{"formula": "H/Si(100)-(2×1) (1 ML, one H per dimer atom)", "case": "Cl atom (in Cl4HMo; bonded to Mo; 5.1 Å above the adsorbate-free surface's top heavy atom) of reacted MoOCl4 (split into Cl4Mo (on H) and O (on Si)), surface coverage 0.85 nm⁻²", "xc": "r²SCAN ΔSCF on r²SCAN+rVV10 geometries", "remark": "not checked against measurements; other products may be lower", "initial-state part of the Cl 2p3/2 shift (relative to Cl bonded to Mo in gaseous MoOCl4) [eV]": -1.20}